Computed values

## Sn$_{8}$Hg in Pmm2, (100) surface plane
r²SCAN+rVV10 results
remark: may be polar
surface energy: 0.58 J/m2

## Pd$_{3}$NiO$_{4}$ in Cmmm
r²SCAN+U results
density: 7.56 g/cm³
energy above competing phases: 55 meV/atom
states at Fermi level: 0.06 per eV per atom